[r2SCAN+rVV10] α-cristobalite SiO2(101) surface with 2.4 trimethylsiloxy and 2.4 OH groups per nm², band of the symmetric C-H stretch of CH3 bonded to Si (3 modes per cell) at the reacting site before the step O-H* + HfCl4 → O-HfCl3* + HCl, cell area 1.6 nm² (remark: not checked against measurements; one of several forms of this termination): IIR per cell (E ⊥ surface) = 4.1 km/mol
[RPBE ΔSCF on r2SCAN+rVV10 geometries] bare W(110), C atom (bonded to H and 2 C, and to 2 W of the surface; one of 3 alike) of intact adsorbed (benzene)(1,3-cyclohexadiene)ruthenium, coverage 0.88 per nm² (remark: not checked against measurements; partly dissociated, with a bond stretched by over 18%): core-level C 1s binding-energy shift (relative to C bonded to H, 2 C and Ru in gaseous Ru(C6H6)(chd), a weighted mean over 8 such atoms, after adding the adsorbate-free surface's work function) = -0.65 eV
[HSE06 ΔSCF on r2SCAN geometries] amorphous Ga-Zn oxide (Ga:Zn = 1:5), Zn atom (with a share of the trapped electrons; neighbours O at 1.93, 1.97 and 2.16 Å; nearest metal Zn at 2.38 Å; 1.95 Å from the defect) at an O vacancy (charge 0; the missing O was bonded to 5 Zn; nearest metals Zn at 1.9 Å, Zn at 2.0 Å, Zn at 2.1 Å, Zn at 2.4 Å and Zn at 2.6 Å) (remark: not checked against measurements; a learned potential made the glass): Zn 2p core-level binding energy shift relative to the Zn average in the defect-free film = -0.08 eV
[RPBE//rev-vdW-DF2] reaction (Cp)* → cyclo[CCHCHCHCH]* + H* on Si-terminated NiSi2(111) precovered with 7.8 O per nm², surface cell area 1.15 nm² (remark: the layer has a lower arrangement that the search missed; the surface itself rearranges; counts from the reactant's rearranged layer; the search may have missed a lower arrangement of the layer; may include a further rebuilding of the surface): change in transition-state energy from the clean surface, with both energies relative to the gas = 0.46 eV
[PBEsol on HSE06 geometries] hexagonal La2O3 (space group P-3m1), Fe on La's site, charge 0, spin 5/2, about C3v symmetry, nucleus: Fe with 4 O at 1.90 to 1.93 Å, part of the defect and with the most spin: ∫(ρ↑ − ρ↓) dV over the atom's Voronoi cell = 3.905 electrons
[hybrid DFT (HSE06)] β-gallium oxide, Mg_Ga-Si_Ga complex, minimum-energy configuration at every charge state (remark: not checked against measurements): lowest eigenvalue of the elastic dipole tensor in charge state 0 (positive for lattice expansion) = -4.2 eV, median of the three elastic dipole tensor eigenvalues for the defect with charge 0 (positive when the crystal tends to expand) = -2.3 eV, elastic dipole tensor, max. principal value (q = 0, > 0 for expansion) = -0.4 eV
[hybrid DFT (HSE06)] near-interfacial H_i defect in the SiO2-on-Si(001) structure (model #3), a-SiO2 at 1.3 Å from interface 1, q = +1 with 1 bonded Si, q = -1 with 1 bonded Si, Fermi level at EV(Si), against gas-phase H2 molecules (remark: one site in one model; not checked against measurements): defect formation energy in charge state +1 = -0.43 eV
[DFT (r2SCAN)] m-HfO2(001) between two Ti3AlC(001) contacts, Ti atom (bonded to 1 C at 2.12 Å, 1 Cl at 2.43 Å, 4 Al at 2.64 to 3.09 Å and 1 Hf at 3.24 Å; bonded to the added Cl; in the electrode's outer plane) at Cl on O's site (2.2 Å into the monoclinic HfO2(001) from the electrode's outer plane) in a stack (remark: one small model of the interface; the stack's own moments are left out): q_Bader(Ti) in the ground state = 1.03 e
[PBEsol on HSE06 geometries] m-zirconia, Sc_Zr-H_i complex, charge +1, spin 1/2, about C1 symmetry, nucleus: O with 3 Zr at 2.06 to 2.17 Å, 2.8 Å from the atom with the most spin (remark: a lower, rearranged state exists): ¹⁷O isotropic hyperfine coupling constant = -3.22 MHz, ¹⁷O anisotropic hfi parameter (A∥ − a)/2 = -7.86 MHz, ¹⁷O quadrupole coupling constant = 0.77 MHz, ∫(ρ↑ − ρ↓) dV over the atom's Voronoi cell = 0.050 electrons
[DFT (r2SCAN)] non-crystalline In–Ga–Zn oxide with [In]:[Ga]:[Zn] = 2:1:3, O atom (bonded to 2 In and 2 Zn; 3.33 Å from the defect) at an O vacancy holding one H (charge -1; as H on metal; the missing O was bonded to 2 In and 2 Zn; nearest metals Zn at 1.8 Å, Zn at 1.9 Å, In at 2.4 Å, In at 3.1 Å and Zn at 3.5 Å) (remark: not checked against measurements; a learned potential made the glass; the structure isn't a minimum in HSE06; it may ionize in a larger cell; metals trap two of the electrons, and in HSE06 such forms are almost never as stable as charge +1; without the cell's charged background, about 0.2 eV higher per unit of positive charge; with the core hole its sign may differ): initial-state chemical shift of the O 1s binding energy from its mean in the defect-free film = -0.16 eV, ΔEB(O 1s, initial state) with respect to the same site in the defect-free cell = -0.16 eV
[ωB97X-D3(BJ)] pre-reactive complex for the protonolysis reaction SiH2IOH + H2O → SiH2(OH)2 + HI in the gas phase, spin multiplicity 1: relative entropy at 298 K and 1 bar (vs. separated reactants) = -125.0 J/(mol K), net charge of the first reactant fragment from Hirshfeld population analysis = -0.08 e
[optB88-vdW//rev-vdW-DF2] Ni(iPr-amd)2(ads) → Ni(CH3CH(CH3)NC(CH3)NC(CH3)CH3)(iPr-amd)(ads) + H(ads) on CH3CH(CH2)CH3-precovered (1.8 per nm²) Al/Ni-terminated NiAl(110), 1.64 nm² cell, iPr-amd: N,N'-diisopropylacetamidinate (remark: the same calculation in rev-vdW-DF2 missed its lab check on clean surfaces' barriers): Ea from the adsorbed reactant = 1.26 eV
[rev-vdW-DF2] NH2NH adsorbate on Ru(10-15) precovered with ethylcyclopentadienyl at an areal density of 1.8 nm⁻², surface cell area 1.69 nm²: shortest adsorbate-to-substrate N–Ru bond distance = 2.12 angstrom, length of the N–H bond in the adsorbed state = 1.03 angstrom, intra-adsorbate N–N bond length = 1.46 angstrom
[harmonic transition-state theory on rev-vdW-DF2] *HCHO → *HCO + *H on Ir(111) predosed with chlorine to 7.8 atoms nm⁻², surface cell area 1.03 nm² (remark: this method missed its lab check on clean surfaces' barriers; the layer rearranges into a higher form than its reference, and a lower one may exist; the search may have missed a lower arrangement of the layer; any barrier to entering the layer is left out): log10(sr) at 300 °C, with sr the reactive sticking coefficient without blocking by the layer = -4.2
[RPBE-D3(0) on r2SCAN+rVV10 geometries] one B atom on free-standing monolayer h-BN with a 21.8° tilt boundary of pentagons and heptagons, with B-B bonds, defect relaxes to a structure with nonequivalent sides, one referred to as upper, at the TS for threading through (remark: bonds of the sheet break open; the top is no saddle, but the path's highest minimum; changing places with one of the sheet's atoms may be far easier): total spin magnetic moment = 1 Bohr magnetons
[DFT (r2SCAN)] a-Ga-Zn-O (cation ratio Ga:Zn = 1:1), Zn atom (bonded to 5 O; 3.47 Å from the defect) at an O vacancy holding one H (charge +1; as H on metal; the missing O was bonded to 2 Ga and 1 Zn; nearest metals Zn at 1.9 Å, Ga at 2.0 Å, Ga at 3.1 Å, Zn at 3.3 Å and Zn at 3.5 Å) (remark: not checked against measurements; a learned potential made the glass; without the cell's charged background, about 0.2 eV higher per unit of positive charge; with the core hole its sign may differ): initial-state chemical shift of the Zn 1s binding energy from its mean in the defect-free film = -0.34 eV, ΔEB(Zn 1s, initial state) with respect to the same site in the defect-free cell = 0.51 eV
[PBEsol on HSE06 geometries] beta-silicon nitride, Hf_Si-V_N complex, charge 0, spin 1/2, on the N site with 3 Si at a mean 1.73 Å, about Cs symmetry, nucleus: N with 3 Si at 1.75 to 1.79 Å and 1 Hf at 2.74 Å, 2.74 Å from the atom with the most spin: a_iso(¹⁴N) = 30.3 MHz, dipolar hyperfine coupling T of ¹⁴N (A∥ = A_iso + 2T) = 2.70 MHz, quadrupolar coupling constant CQ for nitrogen-14 = -1.75 MHz, ∫(ρ↑ − ρ↓) dV over the atom's Voronoi cell = 0.067 electrons
[DFT (r2SCAN)] cubic RuSi (ruthenium monosilicide) (space group Pm-3m), one Ar atom captured by the Ru monovacancy, Ar neighbors: 8 Si + 6 Ru, incl. vacancy formation energy, μ(Ar) from Ar(g), μ(Ru) from elemental Ru (remark: not checked against measurements): E_sol (no ZPE) = 10.84 eV, ZPE-corrected solution energy = 10.88 eV
[optB86b-vdW on r2SCAN geometries] V2N (space group P-31m), Mg on V's site, rich limits set by the pure elements or spontaneous vacancies, ignoring other compounds (remark: not checked against measurements): heat of solution of bulk magnesium at the V-rich limit = 1.65 eV, heat of solution of bulk magnesium at the N-rich limit = 0.01 eV
[LC-ωPBE-D3(BJ)/SMD//B3LYP-D4] cleavage of the Si–Sb bond between Si(OH)3 and SbH2 by HF2⁻ (aq), cluster model of antimony-doped Si, 3 additional explicit water molecules, 1 M etchant, associative mechanism (remark: this method missed its lab check; the change with temperature is unreliable): common logarithm of the transition-state theory (TST) rate per bond per second in 1 molar etchant at 80 °C = 2.6
[hybrid DFT (HSE06)] monoclinic BiSbTe3 (space group P2/m), point defect Er_Sb, ordered structure, atoms exchanged with the bulk elements (remark: an unsure finite-size correction; the guest's 4f shell is frozen; not checked against measurements): energy of defect formation with the Fermi level at the gap centre = -3.61 eV, defect charge state q (EF at midgap) = 0.00 e, defect formation energy of the 0 charge state for EF at the valence band edge = -3.61 eV
[r2SCAN+rVV10] clean TiN(100) surface, etch step *NH2 + *NH → *N + NH3(g) (NH3 forming from NH2 and a neighbouring NH; once the site has reacted with 3 HF), 1.16 nm² surface cell (remark: not checked against measurements; the initial surface may have a lower form; the reference surface relaxed to a lower form): energy of reaction with the products at infinite separation = 1.00 eV, ΔE to the adsorbed final state, prior to desorption = -0.62 eV
[a mean-field microkinetic model on optB88-vdW//rev-vdW-DF2 (worse than guessing on published processes)] thermal ALD of Ni on Ni(111) from Ni(CO)4, then H2O2, doses: 10 Pa for 2 s then 100 Pa for 10 s, with 5 s purges (remark: this model missed its lab check; the model has no sink for the precursor's carbon, so any that stays limits growth; unlimited, CVD-like growth from an endless supply of gas, with solid C favoured): net Ni loading per cycle at T = 300 °C = 160000 atoms/nm², net Ni loading per cycle at T = 400 °C = 160000 atoms/nm²
[CCSD(T)//ωB97X-D3(BJ)] the gas-phase protolysis BCl2OH + H2O → BCl(OH)2 + HCl: reaction enthalpy ΔHr (298 K) = -50.5 kJ mol⁻¹
[PBEsol ΔSCF on HSE06 geometries] amorphous InGaZnO4 with an amorphous SiO2 overlayer (model #2), Si atom (bonded to 4 O at 1.58 to 1.79 Å; 5.2 Å from the defect's centre; 4.5 Å into the amorphous SiO2 from the interface) at an O vacancy with added 2 H (charge +4; 0.2 Å into the amorphous SiO2 from the interface) in a stack (remark: atoms' shifts narrowly missed their lab check; one small model of the interface; atoms move off their sites; the passivant doesn't stay bonded at the defect; the frozen core made Si's shifts 12% too large in test molecules): core-level shift (CLS) of Si 2p from its mean binding energy inside the pristine (defect-free) amorphous SiO2 = 2.12 eV, initial-state term of the Si 2p XPS chemical shift, measured from the mean peak position within the amorphous SiO2 layer of the model without the defect = 2.33 eV, final-state shift ΔEFS(Si 2p) vs. the mean line inside a-SiO2 without the defect = -0.21 eV
[PBEsol ΔSCF on r2SCAN+rVV10 geometries] surface-hydroxylated m-HfO2(001) (7.6 OH_br/nm²), F atom (bonded to Hf of the surface) of reacted ClF3 (split into ClF2 (on Hf and O) and F (on Hf)), surface concentration Γ = 0.95 nm⁻² (remark: its lab check passed, but had no case like this; other products may be lower): EB(F 1s) (adsorbate-free surface E_vac = 0, calibrated to one experimental line) = 688.70 eV
[LAK on r2SCAN geometries] amorphous In-Ga-Zn oxide (In:Ga:Zn = 1:3:6), O atom (bonded to 2 Ga and 1 Zn; 3.29 Å from the defect) at an O vacancy holding one H (charge +1; as H on metal; the missing O was bonded to 2 Ga and 2 Zn; nearest metals Zn at 1.8 Å, Ga at 1.9 Å, Ga at 2.4 Å, Zn at 2.4 Å and Ga at 3.5 Å) (remark: such values missed their lab check; a learned potential made the glass): ¹⁷O quadrupolar coupling constant C_Q = 4.34 MHz
[RPBE//rev-vdW-DF2] CHCHC adsorbed on Al/Cu-terminated θ-CuAl2(101) (remark: the same calculation in rev-vdW-DF2 missed its lab check): formation energy (reference species: CH4(g), H2(g)) = 5.07 eV
[B3LYP-D4/C-PCM] first transition state in the aqueous cleavage of the Si-O bond of SiF-O at a corner of the prism Si6O9, on the edge between its two triangles, whose other corners bear H (a cluster model of SiO2) by OH⁻, 3 further explicit waters, etchant at 1 mol/L, associative path; at this point: Si-O forms and H transfer: Si–O(leaving group) distance = 1.621 angstrom, imaginary-mode frequency νi (magnitude) = 74 cm^-1, silicon–oxygen separation along the forming bond = 2.636 angstrom, angle of the bond being formed to the leaving-group bond = 78 °
[r2SCAN+rVV10] polar o-HfO2 co-doped on the cation sublattice with Sr (3.12%) and W (3.12%), no applied stress, Hf30SrWO64 quasirandom supercell (one configuration), homogeneous reversal via polar-spacer layer interchange (remark: another path to the same state is lower): transition-state volume per cation = 35.40 Å^3, calculated bandgap energy (at the transition state) = 3.32 eV
[RPBE on r2SCAN geometries] cubic AuAl2 (purple plague) (space group Fm-3m), point defect Cr_Au (remark: not checked against measurements): Cr impurity formation energy, referenced to bulk Cr and bulk Au = 2.71 eV
[PBEsol on r2SCAN geometries] hexagonal NbB2 (niobium diboride) (space group P6/mmm), point defect Mn_B (remark: not checked against measurements): Mn impurity formation energy, referenced to bulk Mn and bulk B = 1.86 eV